We ran r2SCAN meta-GGA on CaY5In4 (space group P4/mmm) and found that its cell volume per atom is 28.8 Å^3/atom.